DFT results

According to HSE06@PBE, CdSnO2 (Pmn21) (-0.75% uniaxial strain along [010]) has a calculated band gap of 1.43 eV.

At the LDA level, CaMg5GaSn (C2/c) shows a calculated band gap of 0.00 eV.